We ran rev-vdW-DF2 on the band of the antisymmetric C-H stretch of CH3 bonded to N (the higher in wavenumber of 2 such; 2 modes per cell) at the reacting site after the step SiMe3(NMe2) → SiMe3* + NMe2* on bare (110) surface of InP (1.5 nm² cell) (remark: the product may have lower forms) and found that its avg. bond length (stretching bonds) is 1.105 angstrom.

We ran DD-RSH-CAM on lanthanum incorporated on the niobium sublattice (La_Nb) in B-Nb2O5 (C2/c) (remark: less sure for a partly filled d or f shell; a charge may not be stable) and found that its (2+/1+) defect level above the top of the valence band is 1.90 eV, its (2+/1+) defect level below the bottom of the conduction band is 2.91 eV, its (1+/0) defect level above the top of the valence band is 2.09 eV and its (1+/0) defect level below the bottom of the conduction band is 2.73 eV.

When the SiH3SiH2–H bond-breaking step Si2H6* → SiH3SiH2* + H* on Si-terminated CoSi2(111) with 3.4 acac nm⁻² preadsorbed (1.49 nm² cell, acac: acetylacetonate) is calculated with r2SCAN+rVV10//rev-vdW-DF2 (remark: the same calculation in rev-vdW-DF2 missed its lab check on clean surfaces' barriers; the layer has a lower arrangement that the search missed; the surface itself rearranges; the layer rearranges into a higher form than its reference, and a lower one may exist; the top lies below the separated reactants or products), the activation energy from the adsorbed reactant is -0.14 eV and the TS energy vs. gas-phase reactant is -0.40 eV.

When the reaction Ni(PF3)4* → Ni(PF3)3* + PF3* on Ni/Si-terminated NiSi(010) (axes b < a < c) is calculated with RPBE//rev-vdW-DF2 (remark: this method puts whole depositions too far uphill; the surface itself rearranges; may include a sideways shift of the top layer, which this method favours), the reaction energy relative to isolated adsorbed species, without coadsorbate interactions is -0.76 eV.

When an In atom (bonded to 5 O at 2.09 to 2.29 Å) in a-In-Ga-O (cation ratio In:Ga = 1:2) (defect-free, quenched sample 4) is calculated with r2SCAN (remark: such values missed their lab check, which had only other elements; a learned potential made the glass), the C_Q(¹¹⁵In) is -252 MHz and the electric field gradient asymmetry parameter is 0.41.

When the gas-phase ligand exchange W(CH3)6 + Zn(C2H5)2 → W(C2H5)(CH3)5 + Zn(C2H5)(CH3) is calculated with transition-state theory with Eckart tunneling on ωB97M-V//ωB97X-D3(BJ) (remark: not checked against measurements; overstated, as the saddle lies below the reactants), the log10(k_∞/cm³ molecule⁻¹ s⁻¹) at 100 °C is -18.9, the log10(k_∞/cm³ molecule⁻¹ s⁻¹) at 200 °C is -18.5, the log10(k_∞/cm³ molecule⁻¹ s⁻¹) at 300 °C is -18.3 and the log10(k_∞/cm³ molecule⁻¹ s⁻¹) at 400 °C is -18.1.

We ran RPBE//r2SCAN+rVV10 on the reaction O-H* + Si2Cl6 → O-Si(SiCl3)Cl2* + HCl (first ligand exchange; SiCl3 = trichlorosilyl) on amorphous HfO2 surface with 6.7 OH groups per square nanometer (1.19 nm² cell) (remark: not checked against measurements; one patch of a glass that a learned potential made; other bonds change too) and found that its final-state energy with the by-product desorbed, referenced to the isolated reactants is -0.02 eV, its relative energy of the adsorbed product state before desorption (separated reactants = 0) is 0.37 eV and its desorption energy of the gaseous byproduct is -0.39 eV.

We ran optB88-vdW//rev-vdW-DF2 on SiH2I2 adsorbed on the CH2CHCH2-precovered Si-terminated NiSi2(111) surface (5.2 CH2CHCH2/nm²) (1.15 nm² cell) (remark: the same calculation in rev-vdW-DF2 missed its lab check on clean surfaces; the surface itself rearranges; the layer has a lower arrangement that the search missed; the search may have missed a lower arrangement of the layer) and found that its E_ad (negative = bound) is -0.72 eV and its change in E_ads with respect to the pristine surface (positive = less strongly bound) is -0.07 eV.

We ran r2SCAN on charge-compensated Gd/Ge co-doped polar orthorhombic Hf0.5Zr0.5O2 (Pca2_1) with Gd on 6.25% and Ge on 3.12% of cation sites and vacancies on 1.56% of O sites (stress-free, one quasi-random Zr15Hf14Gd2GeO63 cell, single domain, axis 1 the long one and 3 along the polarization as counted from fluorite) (remark: not checked against measurements) and found that its piezoelectric tensor component e31 is -1.35 C/m2, its piezoelectric tensor component e32 is -1.34 C/m2, its piezoelectric tensor component e15 is -0.06 C/m2 and its piezoelectric tensor component e24 is 0.74 C/m2.

We ran rev-vdW-DF2 on AlCl3 on Al/Ni-terminated NiAl(110) with 8.5 preadsorbed CO per nm² (lateral cell area: 0.94 nm²) (remark: a rough estimate, and no saddle; the path's top lies elsewhere) and found that its molecular penetration barrier of the covering layer, gas-phase reference is 0.52 eV.

We ran LAK on r2SCAN geometries on Sb-doped cubic SrTiO3 (Pm-3m) with 6.25% of the Ti sites substituted (1.0×10²¹ cm⁻³) (periodic array of neutral dopants, at the undoped r2SCAN lattice, no spin-orbit coupling) (remark: not checked against measurements; forms that distort the whole host were lower) and found that its number of conduction-band electrons per donor is 1.

When Sn impurity in Al3 Ru2 (I4/mmm) (rich limits set by the pure elements or spontaneous vacancies, ignoring other compounds) is calculated with optB86b-vdW on r2SCAN geometries (remark: the same calculation in r2SCAN missed its lab check; this route is in doubt), the activation energy for Ru-vacancy-mediated diffusion at equilibrium under Ru-rich conditions, referenced to the most stable site is 7.91 eV, the equilibrium activation energy for diffusion by the Al vacancy mechanism, relative to its most stable site (Ru-rich limit) is 2.93 eV, the equilibrium activation energy for diffusion by the Ru vacancy mechanism, relative to its most stable site (Al-rich limit) is 3.59 eV and the activation energy for Al-vacancy-mediated diffusion at equilibrium under Al-rich conditions, referenced to the most stable site is 4.19 eV.

When the band of the C-C stretch of CH bonded to two C and Ru (mixed with the bend of CH bonded to two C and Ru; C-C stretch of CH2 bonded to two C; the higher in wavenumber of 2 such; one mode per cell) at the reacting site before the step O-Ru(EtCp)* + N2H4 → O-Ru(NHNH2)* + EtCpH (earlier: Ru(EtCp)(dmpd) binds at O-H and loses dmpd as Hdmpd; dmpd = 2,4-dimethylpentadienyl) on α-cristobalite SiO2(101) with 4.9 single silanols per nm² (1.6 nm² cell) is calculated with rev-vdW-DF2 (remark: not checked against measurements), the per-cell infrared absorption intensity for light polarized normal to the surface is 0.2 km/mol.

When Si(111):F (one F atop each top-layer Si atom) at an added F coverage of 10.4 per nm² (1.15 nm² cell) is calculated with r2SCAN+rVV10 (remark: a rebuilt layer, which a real surface needn't reach; from a provisional projection), the mean ICOHP of the intact Si–Si back bonds before modification, for surface Si bonded to 1 F of the added atoms is -5.64 eV and the avg. ICOHP (Si–Si back bonds, intact), after modification, surface Si bound to 1 added F is -5.53 eV.

We ran HSE06 on r2SCAN+rVV10 geometries on a 4-layer GaS stack in AbbA BccB CaaC BccB stacking order (sites lettered from the bottom, anions in capitals) (remark: not checked against measurements) and found that its calculated energy gap is 2.56 eV.

When the gas-phase insertion reaction of GeH2 with GaF3 giving Ga(GeH2F)F2 is calculated with ωB97X-D3(BJ), the r(Ga–F) of the reacting bond in the first reactant is 1.73 angstrom, the Ga–F Mayer bond order in the first reactant (reacting bond) is 1.06 and the Ga Hirshfeld charge (first reactant) is 0.83 e.

When a-In-Si-Zn-O (In:Si:Zn = 3:1:2) containing an H_i defect (145-atom sample no. 1, Fermi level at the conduction band minimum, against ½H2) is calculated with DD-PBE0 (remark: a learned potential made the glass; not checked against measurements), the min. E_f over sites (charge state +1) is -0.64 eV and the minimum formation energy across sites in the -1 charge state, excluding non-hydride configurations at -1 is 0.48 eV.

When cleavage along a (111) plane doped with Fe at Rh sites in Rh (Fm-3m) (4.0 Fe per nm² or 1 per 4 primitive cells of the plane, neutral cell, cut between atomic planes 2.19 Å apart) is calculated with r2SCAN (remark: not checked against measurements; r2SCAN probably overstates the clean faces' magnetism), the change in unrelaxed cleavage energy per Fe atom with respect to the pristine crystal is 0.02 eV, the maximum traction under rigid separation is 33.9 GPa and the relative shift of the maximum traction from the pure-crystal value is -1.9 %.

When SiH3SiH2SiH2 adsorbed on Si-terminated NbSi2(10-12) with 13.7 × 10¹⁴ atoms/cm² of predeposited Si (1.53 nm² cell) is calculated with rev-vdW-DF2 (remark: the layer has a lower arrangement that the search missed), the nearest-neighbour distance from adsorbate Si to surface Si is 2.35 angstrom, the d_Si–H of the adsorbed species is 1.50 angstrom and the r(Si–Si) within the adsorbate is 2.35 angstrom.

When the nearest metal to an H on metal at an O vacancy holding one H (charge +1) in amorphous In-Zn oxide (In:Zn = 5:1) is calculated with LAK on r2SCAN geometries (remark: such values missed their lab check, which had only other elements; a learned potential made the glass; some sites include a lasting rearrangement of the glass), the unsigned ¹¹⁵In QCC (C_Q), avg. of 14 In sites is 206 MHz, the magnitude of the ¹¹⁵In NQCC C_Q, lowest of 14 In-occupied sites is 136 MHz, the ¹¹⁵In nuclear quadrupole coupling constant C_Q (absolute value, maximum over 14 indium sites) is 364 MHz, the 1σ scatter of absolute ¹¹⁵In C_Q values over 14 sites occupied by In is 75 MHz, the mean magnitude of the nuclear quadrupole coupling constant C_Q of ¹¹⁵In over the 7 sites bonded to 4 O and 1 H is 221 MHz and the mean magnitude of the nuclear quadrupole coupling constant C_Q of ¹¹⁵In over the 6 sites bonded to 5 O and 1 H is 162 MHz.

We ran HSE06 ΔSCF on r2SCAN+rVV10 geometries on a C atom (in C5H5Co; bonded to H, 2 C and Co; one of 5 alike) of the adsorbed product of the step O-H* + CoCp2 → O-Co(C5H5)* + CpH on hydroxylated (0001) surface of α-Al2O3 with a bridging OH density of 15.3 nm⁻² (coverage 0.73 per nm²) (remark: not checked against measurements; the program warned about the relaxation's electronic state; the product may have lower forms) and found that its XPS chemical shift of C 1s vs. C bonded to 4 H in CH4(g) is -2.35 eV.

When Bi on Zn's site in wurtzite ZnO (P63mc) (charge +2, spin 1/2, about C3v symmetry, nucleus: Bi with 4 O at 2.10 to 2.11 Å, part of the defect, 2.1 Å from the atom with the most spin) is calculated with HSE06 (remark: the isotropic part lacks core polarization), the bismuth-209 hyperfine principal value, smallest by magnitude is 19467 MHz, the intermediate-magnitude principal value of the ²⁰⁹Bi hyperfine tensor is 19467 MHz and the bismuth-209 hyperfine principal value, largest by magnitude is 19504 MHz.

We ran r2SCAN+rVV10 with HSE06 band edges on interstitial B in Al4Sb3As (P-43m) (an ordered alloy, in the growth that favours it most, with chemical potentials relative to the elements of -0.06 eV for B) (remark: a lower state may be missing; not checked against measurements) and found that its charge-state +2 formation energy (E_F at the VB maximum) is 2.90 eV, its charge-state +1 formation energy (E_F at the VB maximum) is 2.78 eV, its charge-state 0 formation energy (E_F at the VB maximum) is 3.76 eV, its charge-state -1 formation energy (E_F at the VB maximum) is 4.81 eV, its charge-state -2 formation energy (E_F at the VB maximum) is 6.53 eV and its charge-state -3 formation energy (E_F at the VB maximum) is 8.46 eV.

We ran HSE06 on manganese incorporated on the zirconium sublattice (Mn_Zr) in m-ZrO2 (charge 0, spin 3/2, about C1 symmetry, nucleus: Zr with 7 O at 2.06 to 2.28 Å, 3.3 Å from the atom with the most spin) (remark: hardly checked against measurements for such a metal; the isotropic part is numerically unsure by about 3 MHz; the isotropic part lacks core polarization) and found that its A(⁹¹Zr) principal value (smallest in magnitude) is -2.66 MHz, its zirconium-91 principal hyperfine coupling (intermediate in magnitude) is -3.15 MHz and its largest-magnitude principal value of the ⁹¹Zr hyperfine tensor is -4.28 MHz.

We ran ωB97M-V//ωB97X-D3(BJ) on the gas-phase dissociation Nb(O)HEt2⁺ (rearranged) → NbHEt2 + O⁺ (remark: not checked against measurements) and found that its dissociation energy (T = 0 K) is 14.37 eV.

We ran r2SCAN+rVV10 on tetragonal SrTiO3(001) with SrO termination, initially bare, after exchange of 2.5 O/nm², each for 2 Cl (1.21 nm² cell) (remark: a rebuilt layer, which a real surface needn't reach) and found that its mean Bader charge before the modification, lifted surface Sr bonded to 4 Cl of the added atoms is 1.61 e, its average Bader atomic charge after the modification, for lifted surface Sr bonded to 4 of the added Cl is 1.64 e, its average pre-modification Sr–O bond distance over the unbroken backbonds of lifted surface Sr coordinated to 4 added Cl is 2.759 angstrom and its average post-modification Sr–O bond distance over the unbroken backbonds of lifted surface Sr coordinated to 4 added Cl is 2.449 angstrom.

We ran DD-PBE0 on HSE06 geometries on mercury incorporated on the silicon sublattice (Hg_Si) in β-Si3N4 (charge 0, spin 1, about Cs symmetry, nucleus: Hg with 4 N at 2.04 to 2.16 Å, part of the defect, 2.16 Å from the atom with the most spin) (remark: the isotropic part lacks core polarization) and found that its isotropic hyperfine constant a_iso of mercury-199 is -524 MHz and its anisotropic ¹⁹⁹Hg hyperfine constant b (A∥ = a + 2b) is 46.8 MHz.

When ZrCl4 on an initially clean (100) surface of TiC (coverage 0.82 per nm², intact) is calculated with vdW-DF2, the shortest bond from adsorbate Zr to surface C is 2.14 angstrom.

We ran HSE06 on the sulfur–magnesium complex (S_C–Mg_C) in cubic diamond (C) (charge +1, spin 1/2, about C3v symmetry, nucleus: C with 4 C at 1.51 to 1.55 Å, 2.31 Å from the atom with the most spin, mean of 6 alike) and found that its smallest-magnitude principal value of the ¹³C hyperfine tensor is 6.74 MHz, its ¹³C hyperfine principal value A_2 (intermediate in magnitude) is 6.94 MHz, its largest-magnitude principal component of the carbon-13 HFC tensor is 11.0 MHz and its core-polarization contribution to the ¹³C isotropic hyperfine coupling constant is -1.20 MHz.

When the reaction 3 MoO2Cl2(g) + 4 NH3(g) → Mo(s) + 2 MoOCl3(g) + 2 H2(g) + 2 N2(g) + 4 H2O(g) is calculated with RPBE//rev-vdW-DF2 (remark: this method missed its lab check, putting depositions too far uphill), the electronic reaction energy ΔE_r is 4.16 eV, the reaction free energy at 200 °C with each gas at 1 bar is 1.55 eV, the reaction free energy at 300 °C with each gas at 1 bar is 1.11 eV and the reaction free energy at 400 °C with each gas at 1 bar is 0.67 eV.

When wurtzite AlN with Mg on 25% of the cation sites and Hf on 25% of the cation sites, with the dopants filling whole columns along c (stress-free, Al24Mg12Hf12N48 cell, lowest unconstrained path found for polarization reversal in 48 formula units) is calculated with r2SCAN (remark: not checked against measurements), the switching barrier E_b is 49.7 meV per formula unit.

When Hf-doped cubic SrTiO3 (Pm-3m) with 6.25% of the Ti sites substituted (1.0×10²¹ cm⁻³) (periodic array of neutral dopants, at the undoped r2SCAN lattice, no spin-orbit coupling) is calculated with TASK on r2SCAN geometries (remark: not checked against measurements), the calculated E_g (undoped host) is 2.707 eV.